r²SCAN+U gives Ca2YMoO6 (space group P21/c) a calculated band gap of 0.9 eV. DFT-r2SCAN gives Mg4Ag3Au (space group R-3m) a calculated band gap of 0.0 eV. DFT-HSE06 gives BeCdSn2As4 (space group I-42m) a calculated band gap of 0.7 eV. DFT-HSE06 gives cubic Sm2O3 (remark: 4f levels left out) a calculated band gap of 5.3 eV. In the lab, Sm2O3 (Ia-3) shows a band gap of 5.0 eV (cubic). DFT-HSE06 gives anti-Ruddlesden–Popper Ca4As2O a calculated band gap of 1.9 eV. DFT-HSE06 gives HfTaN3 (space group Pnma) a calculated band gap of 0.5 eV. DFT-HSE06 predicts that Ba3Ca2As4 (space group C2/m) has a calculated band gap of 0.3 eV. r²SCAN+rVV10 gives RuI2Cl2 (space group Cmmm) a calculated band gap of 0.0 eV. DFT-HSE06 predicts that TlCuBr5 (space group C2/c) has a calculated band gap of 1.4 eV. DFT-HSE06 gives AgNiTe2 (space group R-3m) a calculated band gap of 0.0 eV. r²SCAN+U+rVV10 predicts that Cs2VBr4 (space group I4/mmm) has a calculated band gap of 2.8 eV. DFT-HSE06 gives C12H13Br2N3Pd (space group P-1) a calculated band gap of 3.8 eV. DFT-HSE06 gives LuF3 (space group Pm-3m) a calculated band gap of 9.0 eV. r²SCAN+rVV10 predicts that Cs2NaTmBr6 elpasolite (remark: 4f levels left out) has a calculated band gap of 5.0 eV. DFT-HSE06 gives Sr3SnS4 (space group I4/mmm) a calculated band gap of 1.4 eV. DFT-HSE06 gives K2LaYS4 (space group P2/m) a calculated band gap of 3.3 eV.